CsRb3Na4Se2Te2 (I4mm, #107)
functional: HSE06
remark: doubtful: it includes the strain energy of another functional's geometry
formation energy referenced to the P4mm phases of Rb2Na2SeTe and Cs2Na2SeTe: 0.790 meV per atom